Simulation summary

| Compound | Symmetry | Case | Functional | Remark | Concentration of defects at which the phonon thermal conductivity at 300 K falls by 10% [cm⁻³] | Concentration of defects at which the phonon thermal conductivity at 300 K falls by 50% [cm⁻³] |
|---|---|---|---|---|---|---|
| rhombohedral IGZO | R3m | As interstitial, ordered model, charge +3, no free-carrier scattering, averaged over directions | r2SCAN + T-matrix and Boltzmann transport | this method missed its lab check on dopants that give free carriers; the defect's scattering is probably a little low; the real, disordered material conducts heat much less well; rough, as an atom is too loosely held to be harmonic | 5.4e+18 | 9.9e+19 |